Q: What does r²SCAN give for tetragonal Y2TcRh5B2 (I4/mmm, #139)?
A: The calculated density is 9.15 g/cc, the energy relative to the most stable decomposition products is 112 meV atom⁻¹, the cohesion energy is 6.06 eV per atom and the Fermi-level density of states is 0.59 per eV per atom.

Task: estimate the r²SCAN result for rhombohedral PbGeO3 (R-3, #148).
Answer: calculated density 6.76 g/cc, energy relative to the most stable decomposition products -19 meV atom⁻¹ and cohesion energy 4.69 eV per atom
In the lab, PbGeO3 (phase not stated) shows a density of 6.54 g/cm³ (single crystal).